Calculations on an In atom (bonded to 5 O at 2.05 to 2.20 Å) in amorphous oxide with a metal composition of In:Ga:Zn = 2:1:1 (defect-free, quenched sample 1) with LAK on r2SCAN geometries (remark: such values missed their lab check, which had only other elements; a learned potential made the glass) yield a ¹¹⁵In quadrupolar coupling constant C_Q of 226 MHz. Calculations on an In atom (bonded to 6 O; to 5 O without the defect; 3.78 Å from the defect) at interstitial H (charge -1; as H on metal; nearest metals Ga at 1.7 Å, Zn at 1.8 Å, Zn at 2.1 Å, Zn at 3.3 Å and Ga at 3.7 Å) in reduced-density amorphous InGaZnO₄ (ρ = 5.53 g cm⁻³) with HSE06 on r2SCAN geometries (remark: such values missed their lab check, which had only other elements; a learned potential made the glass; usually not the lowest form at this charge; includes a lasting rearrangement of the glass) yield a ¹¹⁵In quadrupolar coupling constant C_Q of 358 MHz. With r²SCAN, we obtain for an In atom (bonded to 6 O; 3.32 Å from the defect) at an O vacancy holding one H (charge -1; as H on metal; the missing O was bonded to 3 In and 1 Ga; nearest metals In at 1.6 Å, In at 1.7 Å, In at 2.5 Å, In at 3.3 Å and In at 3.4 Å) in amorphous oxide with a metal composition of In:Ga:Zn = 4:1:1 (remark: such values missed their lab check, which had only other elements; a learned potential made the glass; it may ionize in a larger cell; metals trap two of the electrons, and in HSE06 such forms are almost never as stable as charge +1) a ¹¹⁵In quadrupolar coupling constant C_Q of 274 MHz and a quadrupole asymmetry parameter η of 0.73. Calculations on an In atom (bonded to 6 O; 3.85 Å from the defect) at interstitial H (charge -1; as a hydroxyl; nearest metals In at 2.6 Å, In at 2.6 Å, In at 3.2 Å, Ga at 3.2 Å and In at 3.3 Å) in amorphous In-Ga oxide (In:Ga = 3:1) with r²SCAN (remark: such values missed their lab check, which had only other elements; a learned potential made the glass; it may ionize in a larger cell; metals trap two of the electrons, and in HSE06 such forms are almost never as stable as charge +1) yield a ¹¹⁵In quadrupolar coupling constant C_Q of -116 MHz and a quadrupole asymmetry parameter η of 0.51. With r²SCAN, we obtain for an In atom (bonded to 5 O; to 6 O without the defect; 2.76 Å from the defect) at interstitial H (charge +1; as a hydroxyl; nearest metals Zn at 2.5 Å, In at 2.7 Å, Zn at 2.7 Å, In at 2.8 Å and Zn at 2.8 Å) in amorphous In-Ga-Zn oxide (In:Ga:Zn = 3:1:1) (remark: such values missed their lab check, which had only other elements; a learned potential made the glass) a ¹¹⁵In quadrupolar coupling constant C_Q of -155 MHz and a quadrupole asymmetry parameter η of 0.87. Calculations on an In atom (bonded to 5 O; 3.66 Å from the defect) at interstitial H (charge -1; as a hydroxyl; nearest metals Ga at 2.4 Å, Ga at 2.5 Å, In at 2.7 Å, In at 2.7 Å and Ga at 2.7 Å) in amorphous ternary oxide containing indium and gallium in a mole ratio of 1 to 1 with HSE06 on r2SCAN geometries (remark: such values missed their lab check, which had only other elements; a learned potential made the glass; metals trap two of the electrons, and in HSE06 such forms are almost never as stable as charge +1; includes a lasting rearrangement of the glass) yield a ¹¹⁵In quadrupolar coupling constant C_Q of -80 MHz. Calculations on an In atom (bonded to 5 O; 3.33 Å from the defect) at an O vacancy holding one H (charge -1; as H on metal; the missing O was bonded to 2 Ga and 1 Zn; nearest metals Zn at 1.7 Å, Ga at 1.8 Å, Ga at 2.6 Å, Zn at 2.9 Å and In at 3.2 Å) in amorphous oxide with a metal composition of In:Ga:Zn = 2:1:2 with r²SCAN (remark: such values missed their lab check, which had only other elements; a learned potential made the glass; it may ionize in a larger cell; metals trap two of the electrons, and in HSE06 such forms are almost never as stable as charge +1; includes a lasting rearrangement of the glass) yield a ¹¹⁵In quadrupolar coupling constant C_Q of -198 MHz and a quadrupole asymmetry parameter η of 0.89. Calculations on an In atom (bonded to 5 O; to 6 O without the defect; 2.64 Å from the defect) at an O vacancy (charge 0; the missing O was bonded to 3 In; nearest metals In at 1.5 Å, In at 1.9 Å, In at 2.6 Å, In at 3.0 Å and In at 3.5 Å) in amorphous In-Ga-Zn oxide (In:Ga:Zn = 10:1:1) with r²SCAN (remark: such values missed their lab check, which had only other elements; a learned potential made the glass) yield a ¹¹⁵In quadrupolar coupling constant C_Q of 253 MHz and a quadrupole asymmetry parameter η of 0.78. Calculations on an In atom (bonded to 6 O; 3.91 Å from the defect) at interstitial H (charge +1; as a hydroxyl; nearest metals Zn at 2.6 Å, Zn at 2.6 Å, In at 2.6 Å, Zn at 2.8 Å and Zn at 2.8 Å) in amorphous oxide with a metal composition of In:Ga:Zn = 5:1:6 with r²SCAN (remark: such values missed their lab check, which had only other elements; a learned potential made the glass; includes a lasting rearrangement of the glass) yield a ¹¹⁵In quadrupolar coupling constant C_Q of -213 MHz and a quadrupole asymmetry parameter η of 0.38. Calculations on an In atom (bonded to 6 O; 3.35 Å from the defect) at an O vacancy (charge +2; the missing O was bonded to 1 In, 1 Ga and 2 Zn; nearest metals Zn at 2.0 Å, Zn at 2.3 Å, In at 2.6 Å, Ga at 2.9 Å and Ga at 3.2 Å) in amorphous oxide with a metal composition of In:Ga:Zn = 5:1:3 with LAK on r2SCAN geometries (remark: such values missed their lab check, which had only other elements; a learned potential made the glass; includes a lasting rearrangement of the glass) yield a ¹¹⁵In quadrupolar coupling constant C_Q of -208 MHz. Calculations on an In atom (bonded to 5 O; 3.82 Å from the defect) at an O vacancy (charge +2; the missing O was bonded to 3 In and 2 Zn; nearest metals In at 2.0 Å, In at 2.4 Å, Zn at 2.5 Å, Zn at 2.7 Å and In at 2.7 Å) in amorphous In-Zn oxide (In:Zn = 1:1) with r²SCAN (remark: such values missed their lab check, which had only other elements; a learned potential made the glass) yield a ¹¹⁵In quadrupolar coupling constant C_Q of -442 MHz and a quadrupole asymmetry parameter η of 0.41. Calculations on an In atom (bonded to 5 O; 3.77 Å from the defect) at interstitial H (charge -1; as a hydroxyl; nearest metals In at 2.6 Å, In at 2.7 Å, In at 3.0 Å, Zn at 3.0 Å and In at 3.2 Å) in amorphous oxide with a metal composition of In:Ga:Zn = 4:2:3 with r²SCAN (remark: such values missed their lab check, which had only other elements; a learned potential made the glass; metals trap two of the electrons, and in HSE06 such forms are almost never as stable as charge +1) yield a ¹¹⁵In quadrupolar coupling constant C_Q of 122 MHz and a quadrupole asymmetry parameter η of 0.66. With LAK on r2SCAN geometries, we obtain for an In atom (neighbours O at 2.05, 2.15, 2.16 and 2.30 Å; H at 1.85 Å; nearest metal In at 3.22 Å; 1.85 Å from the defect) at an O vacancy holding two H (charge 0; as two H on metals; the missing O was bonded to 2 In, 1 Ga and 1 Zn; nearest metals In at 2.1 Å, In at 2.1 Å, Ga at 2.3 Å, Zn at 2.8 Å and Ga at 3.3 Å) in amorphous oxide with a metal composition of In:Ga:Zn = 3:1:2 (remark: such values missed their lab check, which had only other elements; a learned potential made the glass; includes a lasting rearrangement of the glass) a ¹¹⁵In quadrupolar coupling constant C_Q of 160 MHz and a quadrupole asymmetry parameter η of 0.35. With HSE06 on r2SCAN geometries, we obtain for an In atom (bonded to 6 O; 3.00 Å from the defect) at an O vacancy holding one H (charge -1; as H on metal; the missing O was bonded to 3 In; nearest metals In at 1.5 Å, In at 2.1 Å, In at 2.4 Å, Zn at 2.4 Å and In at 3.6 Å) in amorphous ternary oxide containing indium and zinc in a mole ratio of 2 to 1 (remark: such values missed their lab check, which had only other elements; a learned potential made the glass; it may ionize in a larger cell; metals trap two of the electrons, and in HSE06 such forms are almost never as stable as charge +1; includes a lasting rearrangement of the glass) a ¹¹⁵In quadrupolar coupling constant C_Q of -218 MHz. With HSE06 on r2SCAN geometries, we obtain for an In atom (bonded to 5 O at 2.05 to 2.44 Å) in In₂O₃ with an amorphous structure (defect-free, quenched sample 4) (remark: such values missed their lab check, which had only other elements; a learned potential made the glass) a ¹¹⁵In quadrupolar coupling constant C_Q of 158 MHz. With LAK on r2SCAN geometries, we obtain for an In atom (bonded to 6 O; 3.86 Å from the defect) at an O vacancy (charge 0; the missing O was bonded to 2 Ga and 1 Zn; nearest metals Ga at 1.6 Å, Ga at 1.6 Å, Zn at 2.4 Å, Zn at 3.2 Å and Zn at 3.6 Å) in amorphous oxide with a metal composition of In:Ga:Zn = 1:1:2 (remark: such values missed their lab check, which had only other elements; a learned potential made the glass) a ¹¹⁵In quadrupolar coupling constant C_Q of -241 MHz. Calculations on an In atom (bonded to 5 O and 1 H; to 6 O without the defect; 2.00 Å from the defect) at interstitial H (charge -1; as H on metal; nearest metals In at 1.9 Å, In at 2.0 Å, Ga at 2.6 Å, Ga at 3.1 Å and In at 3.1 Å) in amorphous oxide with a metal composition of In:Ga:Zn = 2:2:1 with HSE06 on r2SCAN geometries (remark: such values missed their lab check, which had only other elements; a learned potential made the glass; usually not the lowest form at this charge) yield a ¹¹⁵In quadrupolar coupling constant C_Q of -209 MHz. With LAK on r2SCAN geometries, we obtain for an In atom (bonded to 5 O at 2.04 to 2.22 Å) in amorphous oxide with a metal composition of In:Ga:Zn = 1:4:1 (defect-free, quenched sample 2) (remark: such values missed their lab check, which had only other elements; a learned potential made the glass) a ¹¹⁵In quadrupolar coupling constant C_Q of -258 MHz.